- ordered Cd0.75Mg0.25S0.5Se0.5 (R3m): PET-OMat-S (machine-learned potential) bulk modulus K 49 GPa
- Al2Ga2N3P (P3m1), -0.8% biaxial strain in the (0001) plane: PET-OMat-S (machine-learned potential) minimum optical phonon frequency ω_min at the Γ point (imaginary modes negative) 80.72 cm^-1